Crystal & Space group & Case & Functional & Remark & Result \\
\hline
Br2Cl2Ti & C2, no. 5 & - & r²SCAN & doubtful & mean electron mass 4.48 m_e \\
As3GaIn2 & P3m1, no. 156 & (11-20) facet, 4.3 Å slab & GGA-PBE & - & electron affinity 3.65 eV \\